According to HSE06, a neutral missing gallium atom (v_Ga) in LaNi3GaB [No. 162] (36-atom supercell, referenced to the pure elements) (remark: doubtful: it includes the strain energy of another functional's geometry) has a formation energy of 0.84 eV.

According to HSE06, the (10-10) CaY2Cu6 surface [No. 191] (6.3 Å thick film) (remark: doubtful: it includes the strain energy of another functional's geometry) has a surface energy of 1.22 J/m².

At the PBEsol level, Zr substituting for Ti in BaTiS4 [C2/c] (1 in 8) shows a substitution energy of -0.49 eV.

According to PBEsol, Ti3Ru2Pt [No. 123] has a volume of 14.5 Å³ per atom.

At the r2SCAN+rVV10 level, a substitutional barium impurity at the potassium site (Ba_K) in KFeF3 [No. 221] (substituted fraction x = 1/8) shows a spin polarisation near the Fermi level of -99.88 %, a net spin moment of the cell of 31 μB and a largest spin moment on one atom of 3.489 μB.

According to PBEsol, Bi substituting for Ge in Fe3Ge [Fm-3m] (1 in 8) has a net spin moment of the cell of 41.2 μB and a largest spin moment on one atom of 2.606 μB.

At the HSE06 level, a substitutional silicon impurity at the gallium site (Si_Ga) in GaAl2BAs4 [No. 25] (substituted fraction x = 1/4) shows a theoretical widest gap near the Fermi level of 1.158 eV and a theoretical gap between filled and empty levels of 0.000 eV.

According to HSE06, a substitutional niobium impurity at the gold site (Nb_Au) (next to 10 Au and 2 Sn) in ζ′-Au5Sn (substituted fraction x = 1/20) has a density of states within about 0.4 eV of the Fermi level of 0.297 states/eV per atom.

According to r2SCAN, the (0001) Co2PtNi3 surface [No. 166] (18.5 Å thick film) has a theoretical band gap of 0.00 eV.

At the PBEsol level, a substitutional bismuth impurity at the niobium site (Bi_Nb) (next to 3 C) in Nb4Al2CN [No. 164] (substituted fraction x = 1/16) shows a density of states within about 0.4 eV of the Fermi level of 0.458 states/eV per atom.

At the HLE16 level, the (010) RbKSe5 surface [No. 8] (16.8 Å thick film) (remark: doubtful: the cells may differ in a second way, such as a distortion that only some of them made, so their differences needn't come from the stated change) shows an electron affinity of 4.39 eV.

At the r2SCAN level, the (100) Sr3AsSb surface [No. 59] (7.1 Å thick film) shows an ionization potential of 3.87 eV.